First-principles data

SrV4O10 (P-1) by r2SCAN -> formation energy per atom -2.76 eV/atom
RbNaTa2O6 (#123) by r2SCAN -> net magnetization 0.00 Bohr magnetons per atom
AlSiCN (#156) by AMSET without the carriers' screening of phonons (r²SCAN's bands fitted to HSE06's, with spin-orbit coupling) -> ratio of POP to total scattering rate for holes in the pristine crystal at T = 600 K 75 %, ratio of the maximum p-type power factor along the best axis to the worst-axis power factor at the same carrier concentration (AMSET, 600 K) 14.0, AMSET best-axis power factor S²σ at optimal hole doping at 600 K 20.2 μW/(cm K²), hole conductivity σp from AMSET (10¹⁹ holes/cm³, 600 K) 22 S/cm, hole mobility at p = 10¹⁹ cm⁻³ and 600 K (AMSET) 13 cm²/Vs
Al2Se (#164) by r²SCAN+rVV10 -> formation energy per atom -0.18 eV/atom